DFT results

Task: estimate the r²SCAN+rVV10 result for NaSnBr₃ [Cmc2₁, orthorhombic].
Answer: volume per atom 31.6 A^3/atom